First-principles data

DD-r2SCAN gives substitutional silver on the silicon site in alpha-quartz SiO2 (most stable geometry for each charge state) (remark: the supercell may bias an open shell's anisotropy; not checked against measurements) a rate of change of the formation energy with equibiaxial tensile strain in (001), charge -2, Fermi level at the top of the valence band of -124 meV/%, a strain sensitivity of the defect formation energy under [100] uniaxial tensile stress, signed minimum over orientations (q = -2, Fermi level at VBM) of -68 meV/% and a formation energy change per unit tensile strain under [100] uniaxial stress, highest value over orientations, q = -2, E_F at the valence band maximum of -24 meV/%.

r2SCAN with semicore states gives an O atom (bonded to 2 In and 2 Zn at 1.98 to 2.26 Å) in a-InGaZnO4 (cooling rate 270 K/ps) (defect-free, melt-quenched sample 2) (remark: such values missed their lab check; a learned potential made the glass) a nuclear quadrupole coupling constant C_Q of ¹⁷O of 3.43 MHz.

RPBE//rev-vdW-DF2 predicts that the reaction Ru(chd)(CO)2* → Ru(CO)2* + chd* on Ru(10-15) (chd: 1,3-cyclohexadiene) (remark: the barrier may be far too high, as the path may not begin at the reactant's lowest pose) has an E_TS − E_IS, with the adsorbed reactant as initial state of 0.70 eV.